Computed values

r2SCAN meta-GGA predicts that a configurationally random alloy of Hf₀.₇₅Ti₂.₂₅Ni₂₀B₆ [Fm3̄m, No. 225] has an atomic volume of 10 Å3/atom. r2SCAN with HSE06 band edges predicts that an interstitial hydrogen atom in chalcopyrite GaAlAs₂ has a (+/-) level relative to the valence band maximum of 0.80 eV and a (+/-) level's depth below the conduction band minimum of 1.28 eV.